crystal & theory & remark & reaction energy (each species adsorbed separately) [eV] \\
\hline
fragmentation of Ti(CH3C(CH2)CH3)Br3 into TiBr3 and CH3C(CH2)CH3 (all adsorbed) on the aluminum-terminated (110) facet of Al3Ti & r²SCAN+rVV10//rev-vdW-DF2 & this method puts whole depositions too far uphill; may include the slab's own magnetism; the program warned about an electronic state & -0.04 \\
CH3O_ad → CH3_ad + O_ad on Al-terminated γ-TiAl (110) & RPBE//rev-vdW-DF2 & not checked against measurements & -1.15 \\